Calculated properties

When H interstitial in 3:1:2 (In:Hf:Zn) amorphous In-Hf-Zn oxide (mean over 3 sites with 1 In + 1 Zn around the site, Fermi level at the conduction band minimum, against ½H2) is calculated with HSE06 (remark: a learned potential made the glass; not checked against measurements), the defect formation energy for q = -1, with only the hydride counted at q = -1 is 0.60 eV.

When adsorbed CH3C(CH)OH on Al-terminated NiAl(100) is calculated with r2SCAN+rVV10//rev-vdW-DF2 (remark: the same calculation in rev-vdW-DF2 missed its lab check; some starts fell apart, so it may be short-lived), the formation energy relative to CH4(g), H2O(g) and H2(g) is 2.25 eV.

When O_i in amorphous InGaZnO4 with a low mass density of 5.53 g/cm³ (at a site where it rests at charge 0 as a peroxide ion, with O bonded to Zn at 2.00 Å, Ga at 2.05 Å, In at 2.38 Å, and O bonded to Zn at 1.97 Å, Zn at 2.11 Å, Fermi level at the conduction band minimum, against ½O2) is calculated with HSE06 (relaxed in HSE06) (remark: a learned potential made the glass; not checked against measurements, and a related check on crystals missed; one site in one model; includes a lasting rearrangement of the glass), the energy of formation for charge state -1 is -0.11 eV.

When atomic H adsorbed on Si-terminated NbSi2(10-12) precovered with 13.7 F per nm² (1.53 nm² cell) is calculated with rev-vdW-DF2 (remark: this method missed its lab check on clean surfaces; the surface itself rearranges; may include a further rebuilding of the surface), the formation energy with H2(g) as the reference state is -0.27 eV and the weakening of adsorption relative to the clean surface (positive if weaker) is 0.18 eV.